DFT results

r²SCAN shifted to the HSE06 gap predicts that YAgS2 in Pnma has a refractive index at 589 nm (along a) of 3.15, a refractive index at 589 nm (along b) of 3.07 and a refractive index at 589 nm (along c) of 2.88.